DFT results

Cr2Ir2C [C2/m] by MS-PBEl → calculated band gap 0.00 eV
Mo2SSe2Te [C2/m], atomically thin sheet, 1-layer-thick film by HSEsol → calculated band gap 1.98 eV
CoGaGe [P4/nmm], (100) surface, 3.9 Å film by HSE06 → calculated band gap 0.00 eV
Mg2AgInS4(010) surface [Cm], 8.1 Å thick by HSE06 → calculated band gap 2.60 eV
HfZrSeTe3 [P1] by optPBE-vdW → calculated band gap 0.00 eV
YRhNiB2C [I-4m2] by GGA-PBEsol → calculated band gap 0.00 eV
YNbN2 [Pnma], (010) surface, 8.1 Å film by r²SCAN → calculated band gap 0.00 eV
Mg4Y5Zn [P4/mmm], (110) surface, 10.3 Å film by r²SCAN → calculated band gap 0.00 eV
Zr2VTe4(110) surface [C2/m], 11.2 Å thick by PBEsol+DMFT → calculated band gap 0.00 eV
Y2SiSe [R-3m] by GGA-PBEsol → calculated band gap 0.00 eV
Ca4Sb2N [I4/mmm], (100) surface, 7.1 Å film by LDA → calculated band gap 0.00 eV
Hf2TaNbN2 [P4mm] by PBEsol+DMFT → calculated band gap 0.00 eV
BaGeAs2(110) surface [I-42d], 15.8 Å thick by N12-SX → calculated band gap 1.08 eV
Ni2Si(111) surface [Fm-3m], 9.1 Å thick by LDA → calculated band gap 0.00 eV; vs experiment: bulk Ni2Si (Pnma): band gap 0 eV (metallic, no gap)
Au2Sn3 [R-3c] by HSE06 → calculated band gap 0.00 eV
SrIn8(100) surface [I4/mmm], 14.7 Å thick by r²SCAN → calculated band gap 0.00 eV